crystal; symmetry; theory; remark; theoretical density [g/cc]
Ca2SnGeN4; Pmn21; r2SCAN meta-GGA; elastically unstable; 4.48
NaSr3CoO6; R-3c; r2SCAN+U; -; 4.97
URuSb; #189; r2SCAN meta-GGA; -; 12.1
C10H12S3; #12; r2SCAN+rVV10; -; 1.51
Cu2AuPSe4; #121; r2SCAN meta-GGA; -; 6.45
Mg2AgSn2; Cmmm; r2SCAN meta-GGA; elastically unstable; 5.86
HfFe2Al5; I4/mmm; r2SCAN meta-GGA; -; 5.99
CsAgFeF6; #62; r2SCAN+U; -; 4.64
Zn2CrO4; #74; r2SCAN+U; -; 5.63
LiVO(PO4)·2H2O; #64; r2SCAN+U; -; 2.65
NiB12H12; #15; r2SCAN+rVV10; elastically unstable; 1.44
Cs2GeP2; Ibam; r2SCAN+rVV10; -; 3.96